{"formula": "orthorhombic CoTi3", "sg": "Imm2, #44", "case": "(1 0 0) facet, 5.7 Å thin film", "xc": "SevenNet-0 (machine-learned potential)", "remark": "doubtful", "surface energy [J/m2]": 1.99}